Simulation summary

According to HSE06 on r²SCAN geometries, a Ga atom (bonded to 4 O; 3.10 Å from the defect) at interstitial H (charge -1; as a hydroxyl; nearest metals Ga at 2.4 Å, Zn at 2.5 Å, Zn at 2.5 Å, Zn at 2.6 Å and Zn at 3.0 Å) in amorphous oxide of Ga and Zn in the atomic ratio 1:2 (remark: such values missed their lab check; a learned potential made the glass; it may ionize in a larger cell; metals trap two of the electrons, and in HSE06 such forms are almost never as stable as charge +1) has a nuclear quadrupole coupling constant C_Q of ⁷¹Ga of 21.3 MHz.